bare (0001) face of ruthenium, reaction [C2H3O2]* + MoO2Cl2 → Cl* + [C2H3O2]MoO2Cl* at a full inhibitor layer of acetic acid (bound by AcOH → C2H3O2* + ½ H2; 7.6 per nm²), slab cell with a surface area of 1.57 nm²
functional: r²SCAN+rVV10
remark: not checked against measurements
reaction energy to the adsorbed products, relative to the separated reactants: 0.27 eV